Calculated properties

At the r2SCAN+U level, GdFe3(BO3)4 (space group P3_121) shows a formation energy of -2.5 eV/atom. According to DFT (r2SCAN), Ba3(BH4)3(BO3) (space group Cmc2_1) has a formation energy of -1.1 eV/atom. At the DFT (r2SCAN) level, HfZrCu2Ge4 (space group P4mm) shows a formation energy of -0.5 eV/atom. According to DFT (r2SCAN), Mn2Fe (space group Cmcm) has a formation energy of 0.0 eV/atom.